Simulation summary

## MgBaS2 (space group P21/c)
r²SCAN+rVV10 results
first-neighbor distance r(Mg–S): 2.47 Å
first-neighbor distance r(Ba–S): 3.13 Å

## GaAu3Ca2 (space group Fmmm)
r2SCAN results
first-neighbor distance r(Au–Ga): 2.54 Å
first-neighbor distance r(Ca–Au): 3.16 Å

## RhMgSc2 (space group Immm)
r2SCAN results
first-neighbor distance r(Sc–Rh): 2.56 Å
first-neighbor distance r(Sc–Mg): 3.08 Å

## Rh14FeCr (space group P4/mmm)
r2SCAN results
first-neighbor distance r(Cr–Rh): 2.67 Å
first-neighbor distance r(Fe–Rh): 2.67 Å
distance between nearest rhodium atoms: 2.67 Å

## antimony telluride (space group C2/m)
r²SCAN+rVV10 results
first-neighbor distance r(Sb–Te): 2.85 Å

## IrRh4Fe5 (space group P4/mmm)
r2SCAN results
first-neighbor distance r(Fe–Rh): 2.59 Å
first-neighbor distance r(Fe–Ir): 2.60 Å

## LaPtIn4 (space group Cmcm)
r2SCAN results
first-neighbor distance r(Pt–In): 2.67 Å
distance between nearest indium atoms: 2.98 Å
first-neighbor distance r(La–In): 3.22 Å

## Ga6ZnMg (space group P4/mmm)
r2SCAN results
distance between nearest gallium atoms: 2.44 Å
first-neighbor distance r(Zn–Ga): 2.62 Å
first-neighbor distance r(Mg–Ga): 3.11 Å